Calculations on interstitial O diffusion in niobium diboride in P6/mmm, hexagonal with PBEsol on rescaled r2SCAN geometries (remark: not checked against measurements; the real crystal is probably full of vacancies, unlike this ideal one) yield a migration barrier for 3D diffusion without ZPE correction of 1.04 eV and an energy barrier to diffusion in 3D with zero-point vibrational energy from r2SCAN of 1.00 eV.
With PBEsol on rescaled r2SCAN geometries, we obtain for interstitial P diffusion in zirconium disilicide in Cmcm, orthorhombic (in its equilibrium configuration P kicks out a host Si atom and occupies its site) (remark: not checked against measurements; a lower path may have been missed) a migration barrier for 3D diffusion without ZPE correction of 2.69 eV and an energy barrier to diffusion in 3D with zero-point vibrational energy from r2SCAN of 2.70 eV.